Relaxed structures from a DFT study of Mg on Al's site at the Al core of the 30° Shockley partial in AlAs (F-43m)

They can include metastable forms and reference structures, such as a clean host or a free molecule. Learned potentials proposed many of the starting structures, and made any amorphous part.

The defect in the perfect supercell (Al287As288Mg, net moment 0.8 μB), relaxed in r2SCAN:
576
Lattice="20.8685 -19.675 0 20.8685 19.675 0 0 0 16.0646" pbc="T T T"
As 20.869 -17.215 0
Al 23.187 -16.397 0
As 16.232 -13.933 0.001
As 23.185 -13.939 0.001
Al 18.551 -13.115 0
Al 25.503 -13.119 0
As 11.594 -10.655 0
As 18.549 -10.656 0
As 25.499 -10.661 0.002
Al 13.913 -9.837 0
Al 20.869 -9.838 0.001
Al 27.819 -9.839 -0.001
As 13.913 -7.377 0
As 20.866 -7.379 0.001
As 27.797 -7.381 0.015
Al 9.276 -6.558 -0.001
Al 16.232 -6.558 0
Al 23.186 -6.56 0.001
As 9.276 -4.098 -0.001
As 16.232 -4.099 0
As 23.189 -4.1 0.001
As 30.15 -4.105 0.002
Al 4.637 -3.279 -0.001
Al 11.594 -3.279 -0.001
Al 18.552 -3.28 0
Al 25.51 -3.283 0
As 4.638 -0.82 -0.001
As 11.595 -0.819 -0.001
As 18.552 -0.822 -0.001
As 25.509 -0.822 0
As 32.456 -0.794 0.014
As 39.421 -0.818 -0.001
Al 0.001 0 0
Al 6.956 -0.001 0
Al 13.913 0.001 -0.001
Al 20.871 -0.001 -0.001
Al 27.829 -0.003 0
Al 34.782 0.005 -0.001
As 6.956 2.457 0
As 13.913 2.46 -0.001
As 20.87 2.459 -0.001
As 27.826 2.458 0
As 34.782 2.467 0.001
Al 9.275 3.279 0
Al 23.189 3.279 -0.001
Al 30.143 3.282 0.001
Al 37.102 3.282 0
As 9.274 5.736 0
As 23.188 5.738 -0.001
As 30.143 5.742 0
Al 25.506 6.559 -0.001
Al 32.463 6.559 0
As 25.507 9.018 -0.001
Al 13.92 9.843 0.017
Al 27.824 9.839 -0.001
As 27.827 12.298 -0.001
Al 16.231 13.108 0.017
As 23.188 15.577 -0.001
As 13.96 12.266 0.084
Al 19.709 -16.397 2.008
As 19.708 -13.937 2.009
As 26.665 -13.937 2.008
Al 15.072 -13.115 2.009
Al 22.027 -13.118 2.009
As 15.072 -10.656 2.008
As 22.025 -10.659 2.009
As 28.984 -10.657 2.007
Al 10.435 -9.836 2.008
Al 17.391 -9.837 2.009
Al 24.344 -9.839 2.01
As 10.436 -7.377 2.007
As 17.39 -7.378 2.008
As 24.334 -7.38 2.014
As 31.304 -7.374 2.005
Al 12.754 -6.558 2.007
Al 19.709 -6.559 2.009
Al 26.651 -6.56 2.016
Al 33.638 -6.57 2.015
As 5.798 -4.098 2.007
As 12.754 -4.098 2.007
As 19.711 -4.1 2.008
As 26.666 -4.1 2.011
As 33.619 -4.101 2.005
Al 8.116 -3.279 2.007
Al 15.073 -3.279 2.007
Al 22.03 -3.281 2.008
Al 28.99 -3.284 2.003
Al 35.937 -3.284 2.001
As 1.162 -0.819 2.008
As 8.116 -0.82 2.008
As 15.073 -0.82 2.007
As 22.03 -0.821 2.008
As 28.984 -0.821 2.01
As 35.94 -0.82 2.007
Al 3.479 0 2.008
Al 10.435 0 2.008
Al 17.392 -0.001 2.007
Al 24.349 -0.002 2.007
Al 31.299 0.013 2.016
Al 38.258 -0.001 2.006
As 3.479 2.459 2.008
As 10.434 2.458 2.008
As 17.392 2.457 2.006
As 24.348 2.458 2.007
As 31.3 2.472 2.013
As 38.259 2.46 2.008
Al 5.797 3.279 2.008
Al 12.752 3.28 2.007
Al 19.71 3.279 2.006
Al 26.667 3.278 2.008
Al 33.622 3.282 2.009
As 12.752 5.737 2.006
As 19.71 5.738 2.005
As 26.666 5.738 2.007
As 33.622 5.742 2.009
Al 15.076 6.546 2.013
Al 8.116 6.56 2.006
Al 22.028 6.559 2.006
Al 28.984 6.56 2.008
As 15.08 8.996 2.019
As 22.029 9.018 2.005
As 28.985 9.02 2.007
Al 10.436 9.843 2.001
Al 17.39 9.839 2.008
Al 24.347 9.838 2.006
As 17.415 12.298 2.019
As 24.35 12.298 2.006
Al 19.723 13.118 2.013
Al 26.667 13.118 2.006
As 19.711 15.578 2.006
Al 22.028 16.397 2.007
As 20.869 -17.216 4.016
Al 23.187 -16.396 4.016
As 16.23 -13.936 4.016
As 23.187 -13.937 4.016
Al 18.549 -13.117 4.016
Al 25.506 -13.117 4.016
As 11.593 -10.655 4.016
As 18.548 -10.658 4.017
As 25.505 -10.658 4.017
Al 13.912 -9.837 4.016
Al 20.867 -9.839 4.017
Al 27.826 -9.837 4.015
As 13.912 -7.377 4.016
As 20.863 -7.379 4.019
As 27.823 -7.378 4.018
Al 9.277 -6.557 4.015
Al 16.23 -6.558 4.016
Al 23.181 -6.559 4.02
Al 30.146 -6.561 4.011
As 9.276 -4.098 4.015
As 16.232 -4.099 4.016
As 23.187 -4.1 4.018
As 30.144 -4.1 4.017
As 37.099 -4.098 4.014
Al 4.639 -3.278 4.016
Al 11.595 -3.279 4.016
Al 18.551 -3.281 4.016
Al 25.508 -3.28 4.017
Al 32.465 -3.281 4.011
As 4.639 -0.819 4.016
As 11.595 -0.82 4.016
As 18.552 -0.822 4.014
As 25.506 -0.82 4.018
As 32.461 -0.818 4.017
As 39.418 -0.82 4.015
Al -0.001 0 4.016
Al 6.957 0.001 4.016
Al 13.913 0 4.016
Al 20.87 -0.001 4.015
Al 27.826 -0.002 4.017
Al 34.781 -0.002 4.015
As 6.957 2.46 4.016
As 13.913 2.458 4.015
As 20.87 2.458 4.014
As 27.825 2.459 4.017
As 34.781 2.46 4.016
Al 9.276 3.281 4.016
Al 16.234 3.272 4.017
Al 23.188 3.279 4.015
Al 30.141 3.285 4.02
Al 37.099 3.278 4.016
As 9.275 5.74 4.015
As 16.237 5.728 4.02
As 23.189 5.738 4.014
As 30.142 5.744 4.018
Al 11.595 6.561 4.014
Al 18.552 6.557 4.015
Al 25.506 6.558 4.015
Al 32.462 6.56 4.017
As 11.594 9.02 4.014
As 18.554 9.015 4.016
As 25.508 9.018 4.014
Al 13.915 9.838 4.014
Al 20.871 9.838 4.015
Al 27.825 9.839 4.015
As 13.915 12.296 4.035
As 20.882 12.297 4.019
As 27.828 12.298 4.014
Al 16.233 13.116 4.014
Al 23.196 13.118 4.017
As 23.19 15.577 4.015
Al 18.548 16.394 4.014
Al 19.709 -16.396 6.024
As 19.709 -13.937 6.024
As 26.666 -13.936 6.024
Al 15.071 -13.117 6.024
Al 22.028 -13.117 6.024
As 15.07 -10.657 6.024
As 22.027 -10.658 6.024
As 28.985 -10.656 6.024
Al 10.434 -9.836 6.024
Al 17.389 -9.838 6.024
Al 24.347 -9.838 6.024
As 10.435 -7.376 6.024
As 17.387 -7.378 6.024
As 24.345 -7.379 6.025
As 31.3 -7.376 6.025
Al 12.753 -6.558 6.024
Al 19.705 -6.559 6.025
Al 26.667 -6.56 6.025
Al 33.621 -6.558 6.024
As 5.799 -4.098 6.023
As 12.754 -4.098 6.024
As 19.709 -4.1 6.025
As 26.666 -4.1 6.026
As 33.619 -4.096 6.025
Al 8.117 -3.278 6.024
Al 15.073 -3.279 6.024
Al 22.029 -3.279 6.025
Al 28.988 -3.283 6.026
Al 35.94 -3.282 6.023
As 1.16 -0.819 6.024
As 8.117 -0.819 6.024
As 15.073 -0.821 6.024
As 22.028 -0.82 6.024
As 28.985 -0.821 6.026
As 35.94 -0.82 6.024
Al 3.478 0.001 6.024
Al 10.435 0.001 6.024
Al 17.393 -0.006 6.024
Al 24.347 0 6.025
Al 31.304 -0.002 6.025
Al 38.258 -0.002 6.024
As 3.479 2.46 6.024
As 10.435 2.46 6.024
As 17.395 2.451 6.023
As 24.346 2.459 6.024
As 31.302 2.461 6.025
As 38.259 2.459 6.024
Al 5.798 3.28 6.024
Al 12.754 3.28 6.023
Al 19.712 3.277 6.023
Al 26.665 3.279 6.024
Al 33.621 3.279 6.024
As 12.754 5.739 6.023
As 19.713 5.735 6.022
As 26.665 5.739 6.024
As 33.621 5.739 6.024
Al 8.117 6.56 6.024
Al 15.074 6.555 6.022
Al 22.03 6.557 6.023
Al 28.982 6.563 6.024
As 15.075 9.013 6.023
As 22.033 9.016 6.022
As 28.984 9.022 6.024
Al 10.437 9.84 6.024
Al 17.392 9.838 6.021
Al 24.35 9.838 6.023
As 17.397 12.297 6.022
As 24.357 12.297 6.022
Al 19.714 13.117 6.022
Al 26.671 13.118 6.023
As 19.71 15.577 6.023
Al 22.028 16.396 6.023
As 20.869 -17.216 8.032
Al 23.187 -16.396 8.032
As 16.23 -13.936 8.032
As 23.187 -13.937 8.032
Al 18.549 -13.117 8.032
Al 25.506 -13.117 8.032
As 11.593 -10.655 8.032
As 18.548 -10.658 8.032
As 25.506 -10.658 8.032
Al 13.912 -9.836 8.032
Al 20.867 -9.838 8.032
Al 27.826 -9.837 8.034
As 13.912 -7.377 8.032
As 20.864 -7.379 8.031
As 27.824 -7.378 8.034
Al 9.277 -6.557 8.032
Al 16.23 -6.558 8.033
Al 23.182 -6.559 8.03
Al 30.148 -6.562 8.04
As 9.276 -4.098 8.032
As 16.231 -4.099 8.032
As 23.188 -4.1 8.033
As 30.145 -4.1 8.036
As 37.099 -4.099 8.033
Al 4.639 -3.278 8.031
Al 11.594 -3.279 8.032
Al 18.551 -3.281 8.033
Al 25.508 -3.28 8.033
Al 32.467 -3.283 8.039
As 4.639 -0.819 8.031
As 11.595 -0.82 8.031
As 18.552 -0.822 8.033
As 25.506 -0.82 8.032
As 32.462 -0.819 8.033
As 39.418 -0.82 8.032
Al -0.001 0 8.032
Al 6.957 0.001 8.031
Al 13.913 0 8.032
Al 20.87 -0.001 8.033
Al 27.826 -0.002 8.033
Al 34.781 -0.002 8.034
As 6.957 2.46 8.032
As 13.913 2.458 8.032
As 20.87 2.458 8.033
As 27.824 2.459 8.032
As 34.781 2.46 8.032
Al 9.276 3.281 8.032
Al 16.234 3.272 8.029
Al 23.188 3.279 8.033
Al 30.141 3.284 8.029
Al 37.099 3.278 8.032
As 9.276 5.74 8.033
As 16.237 5.727 8.025
As 23.188 5.738 8.033
As 30.142 5.744 8.031
Al 11.595 6.561 8.032
Al 18.552 6.556 8.029
Al 25.506 6.559 8.032
Al 32.462 6.56 8.031
As 11.594 9.02 8.034
As 18.555 9.015 8.028
As 25.507 9.018 8.032
Al 13.915 9.837 8.03
Al 20.872 9.838 8.029
Al 27.825 9.84 8.032
As 13.915 12.296 8.014
As 20.883 12.296 8.024
As 27.828 12.299 8.033
Al 16.233 13.115 8.03
Al 23.196 13.118 8.028
As 23.19 15.577 8.031
Al 18.549 16.394 8.032
Al 19.709 -16.396 10.04
As 19.708 -13.937 10.04
As 26.665 -13.937 10.04
Al 15.072 -13.115 10.039
Al 22.027 -13.118 10.04
As 15.072 -10.655 10.04
As 22.025 -10.659 10.04
As 28.985 -10.656 10.042
Al 10.434 -9.836 10.04
Al 17.391 -9.837 10.04
Al 24.344 -9.839 10.04
As 10.435 -7.377 10.04
As 17.389 -7.378 10.04
As 24.335 -7.38 10.037
As 31.306 -7.374 10.048
Al 12.754 -6.558 10.04
Al 19.709 -6.559 10.04
Al 26.652 -6.56 10.034
Al 33.643 -6.574 10.034
As 5.798 -4.098 10.04
As 12.754 -4.098 10.04
As 19.71 -4.1 10.041
As 26.666 -4.1 10.04
As 33.62 -4.103 10.047
Al 8.116 -3.279 10.04
Al 15.072 -3.279 10.04
Al 22.03 -3.28 10.041
Al 28.991 -3.285 10.049
Al 35.937 -3.284 10.046
As 1.162 -0.819 10.039
As 8.116 -0.82 10.04
As 15.073 -0.82 10.04
As 22.03 -0.821 10.041
As 28.985 -0.821 10.04
As 35.94 -0.82 10.041
Al 3.479 0.001 10.039
Al 10.435 0 10.04
Al 17.392 -0.001 10.041
Al 24.349 -0.001 10.042
Al 31.299 0.012 10.034
Al 38.258 -0.001 10.041
As 3.479 2.46 10.04
As 10.434 2.458 10.039
As 17.392 2.457 10.041
As 24.348 2.458 10.041
As 31.3 2.471 10.036
As 38.259 2.46 10.04
Al 5.798 3.28 10.04
Al 12.753 3.28 10.04
Al 19.71 3.279 10.04
Al 26.666 3.278 10.041
Al 33.622 3.282 10.039
As 12.753 5.737 10.04
As 19.71 5.738 10.04
As 26.666 5.738 10.041
As 33.622 5.743 10.039
Al 15.077 6.546 10.031
Al 8.116 6.56 10.042
Al 22.028 6.559 10.04
Al 28.983 6.56 10.04
As 15.081 8.994 10.025
As 22.029 9.018 10.04
As 28.984 9.02 10.04
Al 10.437 9.842 10.046
Al 17.39 9.838 10.034
Al 24.346 9.839 10.04
As 17.418 12.297 10.024
As 24.35 12.298 10.04
Al 19.724 13.118 10.03
Al 26.667 13.118 10.04
As 19.712 15.578 10.04
Al 22.028 16.397 10.039
As 20.869 -17.215 12.048
Al 23.187 -16.397 12.048
As 16.232 -13.932 12.047
As 23.185 -13.938 12.048
Al 18.551 -13.115 12.048
Al 25.503 -13.119 12.048
As 11.594 -10.655 12.048
As 18.549 -10.656 12.048
As 25.5 -10.661 12.047
Al 13.913 -9.837 12.048
Al 20.869 -9.838 12.048
As 13.913 -7.377 12.048
As 20.866 -7.379 12.048
As 27.8 -7.381 12.037
Al 9.276 -6.557 12.048
Al 16.231 -6.558 12.048
Al 23.186 -6.56 12.049
As 9.276 -4.098 12.048
As 16.232 -4.099 12.048
As 23.189 -4.1 12.049
Al 4.637 -3.279 12.048
Al 11.594 -3.279 12.048
Al 18.552 -3.28 12.049
As 4.638 -0.82 12.048
As 11.594 -0.819 12.048
As 18.552 -0.821 12.048
As 25.509 -0.822 12.049
As 32.457 -0.795 12.037
As 39.421 -0.818 12.048
Al 0.001 -0.001 12.047
Al 6.956 0 12.048
Al 13.913 0.001 12.048
Al 20.871 -0.001 12.049
Al 34.782 0.005 12.049
As 6.956 2.458 12.048
As 13.913 2.46 12.048
As 20.87 2.459 12.048
As 27.826 2.459 12.049
As 34.782 2.467 12.047
Al 9.275 3.279 12.047
Al 16.232 3.279 12.048
Al 23.188 3.279 12.048
Al 30.143 3.282 12.048
Al 37.102 3.283 12.048
As 9.275 5.736 12.048
As 16.231 5.736 12.048
As 23.188 5.739 12.048
As 30.143 5.742 12.048
Al 11.592 6.567 12.048
Al 18.547 6.562 12.046
Al 25.506 6.559 12.048
Al 32.462 6.56 12.048
As 18.548 9.02 12.047
As 25.506 9.018 12.048
Al 13.922 9.844 12.023
Al 20.865 9.84 12.046
Al 27.824 9.839 12.048
As 13.961 12.266 11.972
As 20.872 12.299 12.048
As 27.826 12.298 12.048
Al 16.231 13.104 12.021
Al 23.188 13.117 12.048
As 23.188 15.577 12.048
Al 18.542 16.394 12.047
Al 27.819 -9.84 12.05
Al 30.125 -6.576 12.062
As 30.152 -4.105 12.051
As 37.097 -4.101 12.053
Al 25.51 -3.283 12.05
Al 32.471 -3.259 12.06
Al 27.829 -0.003 12.05
As 11.595 9.023 12.054
Al 19.715 -16.389 14.056
As 19.711 -13.931 14.056
As 26.654 -13.949 14.056
Al 15.073 -13.115 14.056
Al 22.03 -13.115 14.056
As 15.072 -10.655 14.056
As 22.027 -10.657 14.057
As 28.962 -10.685 14.057
Al 10.435 -9.837 14.056
Al 17.391 -9.837 14.056
Al 24.346 -9.838 14.057
Al 31.269 -9.835 14.055
As 10.435 -7.377 14.056
As 17.39 -7.378 14.056
As 24.342 -7.379 14.057
As 31.209 -7.415 14.061
Al 12.754 -6.558 14.056
Al 19.709 -6.559 14.057
Al 26.664 -6.563 14.058
Mg 33.617 -6.557 14.053
As 5.798 -4.098 14.056
As 12.754 -4.098 14.056
As 19.711 -4.1 14.057
As 26.669 -4.102 14.058
As 33.627 -3.995 14.061
Al 8.116 -3.279 14.056
Al 15.073 -3.279 14.056
Al 22.03 -3.281 14.057
Al 28.994 -3.287 14.058
Al 35.93 -3.249 14.055
As 1.159 -0.821 14.056
As 8.116 -0.82 14.056
As 15.073 -0.82 14.056
As 22.03 -0.821 14.057
As 28.988 -0.823 14.058
As 35.959 -0.789 14.057
Al 3.476 -0.003 14.056
Al 10.435 0.001 14.056
Al 17.392 -0.001 14.056
Al 24.35 -0.002 14.057
Al 31.306 0.003 14.057
Al 38.271 0.016 14.056
As 3.474 2.454 14.056
As 10.435 2.46 14.056
As 17.392 2.457 14.056
As 24.348 2.458 14.056
As 31.303 2.465 14.057
As 38.267 2.474 14.056
Al 5.792 3.271 14.056
Al 12.753 3.283 14.055
Al 19.71 3.28 14.055
Al 26.667 3.278 14.056
Al 33.623 3.281 14.056
As 12.752 5.741 14.055
As 19.709 5.739 14.055
As 26.666 5.738 14.056
As 33.622 5.742 14.056
Al 8.103 6.543 14.056
Al 15.07 6.568 14.055
Al 22.027 6.56 14.055
Al 28.984 6.56 14.056
As 15.065 9.023 14.054
As 22.027 9.019 14.055
As 28.984 9.02 14.056
Al 17.381 9.845 14.054
Al 24.345 9.838 14.055
As 17.385 12.303 14.054
As 24.35 12.298 14.055
Al 19.701 13.116 14.054
Al 26.666 13.118 14.056
As 19.708 15.576 14.055
Al 22.024 16.394 14.055
Al 30.122 -6.575 16.054
As 37.097 -4.099 16.059
Al 32.469 -3.257 16.055
Al 16.232 3.279 16.062
As 16.231 5.737 16.062
Al 11.592 6.566 16.063
Al 18.548 6.561 16.063
As 11.593 9.022 16.059
As 18.548 9.02 16.061
Al 20.866 9.84 16.063
As 20.871 12.299 16.062
Al 23.188 13.117 16.062
Al 18.543 16.395 16.062
